Within G0W0@ωB97X-D3(BJ)//ωB97X-D3(BJ), gaseous Si(NMe2)3(OEt) (name: tris(dimethylamino)(ethoxy)silane) is found to have a binding energy of occupied level 13 counted down from the HOMO, degenerate levels counted once of 15.7 eV, a binding energy of occupied level 14 counted down from the HOMO, degenerate levels counted once of 16.2 eV, a binding energy of occupied level 15 counted down from the HOMO, degenerate levels counted once of 16.4 eV and a binding energy of occupied level 16 counted down from the HOMO, degenerate levels counted once of 17.5 eV. Within G0W0@ωB97X-D3(BJ)//ωB97X-D3(BJ), gaseous WO2Et2 (name: diethyldioxotungsten) (remark: not checked against measurements) is found to have a binding energy of occupied level 13 counted down from the HOMO, degenerate levels counted once of 16.2 eV, a binding energy of occupied level 14 counted down from the HOMO, degenerate levels counted once of 20.7 eV, a binding energy of occupied level 15 counted down from the HOMO, degenerate levels counted once of 24.5 eV and a binding energy of occupied level 16 counted down from the HOMO, degenerate levels counted once of 27.7 eV. gaseous Cu(acac)(C2Me2) (name: (acetylacetonato)(2-butyne)copper) was studied in G0W0@ωB97X-D3(BJ)//ωB97X-D3(BJ) (remark: not checked against measurements), where its binding energy of occupied level 13 counted down from the HOMO, degenerate levels counted once equals 13.4 eV, its binding energy of occupied level 14 counted down from the HOMO, degenerate levels counted once equals 14.0 eV, its binding energy of occupied level 15 counted down from the HOMO, degenerate levels counted once equals 14.1 eV, its binding energy of occupied level 16 counted down from the HOMO, degenerate levels counted once equals 14.8 eV, its binding energy of occupied level 17 counted down from the HOMO, degenerate levels counted once equals 15.1 eV and its binding energy of occupied level 18 counted down from the HOMO, degenerate levels counted once equals 15.1 eV. gaseous W(CO)5(NMe3) (name: pentacarbonyl(trimethylamine)tungsten) was studied in G0W0@ωB97X-D3(BJ)//ωB97X-D3(BJ) (remark: not checked against measurements), where its binding energy of occupied level 13 counted down from the HOMO, degenerate levels counted once equals 15.3 eV, its binding energy of occupied level 14 counted down from the HOMO, degenerate levels counted once equals 15.6 eV, its binding energy of occupied level 15 counted down from the HOMO, degenerate levels counted once equals 15.9 eV, its binding energy of occupied level 16 counted down from the HOMO, degenerate levels counted once equals 17.0 eV, its binding energy of occupied level 17 counted down from the HOMO, degenerate levels counted once equals 17.4 eV and its binding energy of occupied level 18 counted down from the HOMO, degenerate levels counted once equals 17.6 eV. Within G0W0@ωB97X-D3(BJ)//ωB97X-D3(BJ), gaseous HfCl3(OtBu) (name: (tert-butoxo)trichlorohafnium) (remark: not checked against measurements) is found to have a binding energy of occupied level 13 counted down from the HOMO, degenerate levels counted once of 19.2 eV, a binding energy of occupied level 14 counted down from the HOMO, degenerate levels counted once of 23.0 eV, a binding energy of occupied level 15 counted down from the HOMO, degenerate levels counted once of 24.4 eV, a binding energy of occupied level 16 counted down from the HOMO, degenerate levels counted once of 24.8 eV, a binding energy of occupied level 17 counted down from the HOMO, degenerate levels counted once of 25.2 eV and a binding energy of occupied level 18 counted down from the HOMO, degenerate levels counted once of 30.8 eV. Within G0W0@ωB97X-D3(BJ)//ωB97X-D3(BJ), gaseous CuCp(OH2) (name: aqua(cyclopentadienyl)copper) (remark: not checked against measurements) is found to have a binding energy of occupied level 13 counted down from the HOMO, degenerate levels counted once of 25.9 eV and a binding energy of occupied level 14 counted down from the HOMO, degenerate levels counted once of 34.3 eV. gaseous Cu(PMe3) (name: (trimethylphosphine)copper) was studied in G0W0@ωB97X-D3(BJ)//ωB97X-D3(BJ) (remark: not checked against measurements), where its binding energy of occupied level 13 counted down from the HOMO, degenerate levels counted once equals 18.4 eV, its binding energy of occupied level 14 counted down from the HOMO, degenerate levels counted once equals 23.1 eV and its binding energy of occupied level 15 counted down from the HOMO, degenerate levels counted once equals 24.9 eV. gaseous CHF2CF2 (name: 1,1,2,2-tetrafluoroethyl radical) was studied in G0W0@ωB97X-D3(BJ)//ωB97X-D3(BJ) (remark: not checked against measurements), where its binding energy of occupied level 13 counted down from the HOMO, degenerate levels counted once equals 22.8 eV, its binding energy of occupied level 14 counted down from the HOMO, degenerate levels counted once equals 25.8 eV, its binding energy of occupied level 15 counted down from the HOMO, degenerate levels counted once equals 38.2 eV, its binding energy of occupied level 16 counted down from the HOMO, degenerate levels counted once equals 39.1 eV, its binding energy of occupied level 17 counted down from the HOMO, degenerate levels counted once equals 40.1 eV and its binding energy of occupied level 18 counted down from the HOMO, degenerate levels counted once equals 40.8 eV. Within G0W0@ωB97X-D3(BJ)//ωB97X-D3(BJ), gaseous HtBu-amd (name: N,N'-di-tert-butylacetamidine) is found to have a binding energy of occupied level 13 counted down from the HOMO, degenerate levels counted once of 15.3 eV, a binding energy of occupied level 14 counted down from the HOMO, degenerate levels counted once of 15.8 eV, a binding energy of occupied level 15 counted down from the HOMO, degenerate levels counted once of 16.3 eV, a binding energy of occupied level 16 counted down from the HOMO, degenerate levels counted once of 17.2 eV, a binding energy of occupied level 17 counted down from the HOMO, degenerate levels counted once of 18.8 eV and a binding energy of occupied level 18 counted down from the HOMO, degenerate levels counted once of 19.6 eV. gaseous Mo(C4H6)(CO)4 (name: (butadiene)tetracarbonylmolybdenum) was studied in G0W0@ωB97X-D3(BJ)//ωB97X-D3(BJ) (remark: not checked against measurements), where its binding energy of occupied level 13 counted down from the HOMO, degenerate levels counted once equals 15.7 eV, its binding energy of occupied level 14 counted down from the HOMO, degenerate levels counted once equals 16.0 eV, its binding energy of occupied level 15 counted down from the HOMO, degenerate levels counted once equals 17.3 eV, its binding energy of occupied level 16 counted down from the HOMO, degenerate levels counted once equals 18.2 eV, its binding energy of occupied level 17 counted down from the HOMO, degenerate levels counted once equals 18.4 eV and its binding energy of occupied level 18 counted down from the HOMO, degenerate levels counted once equals 18.9 eV. Within G0W0@ωB97X-D3(BJ)//ωB97X-D3(BJ), gaseous IrCp(C2H4)2 (name: (cyclopentadienyl)bis(ethylene)iridium) (remark: not checked against measurements) is found to have a binding energy of occupied level 13 counted down from the HOMO, degenerate levels counted once of 14.4 eV, a binding energy of occupied level 14 counted down from the HOMO, degenerate levels counted once of 14.5 eV, a binding energy of occupied level 15 counted down from the HOMO, degenerate levels counted once of 15.8 eV, a binding energy of occupied level 16 counted down from the HOMO, degenerate levels counted once of 17.9 eV, a binding energy of occupied level 17 counted down from the HOMO, degenerate levels counted once of 18.3 eV and a binding energy of occupied level 18 counted down from the HOMO, degenerate levels counted once of 18.7 eV. gaseous PtBr3 (name: platinum tribromide) was studied in G0W0@ωB97X-D3(BJ)//ωB97X-D3(BJ) (remark: not checked against measurements), where its binding energy of occupied level 13 counted down from the HOMO, degenerate levels counted once equals 12.1 eV, its binding energy of occupied level 14 counted down from the HOMO, degenerate levels counted once equals 12.6 eV, its binding energy of occupied level 15 counted down from the HOMO, degenerate levels counted once equals 13.6 eV, its binding energy of occupied level 16 counted down from the HOMO, degenerate levels counted once equals 13.6 eV, its binding energy of occupied level 17 counted down from the HOMO, degenerate levels counted once equals 14.0 eV and its binding energy of occupied level 18 counted down from the HOMO, degenerate levels counted once equals 14.7 eV.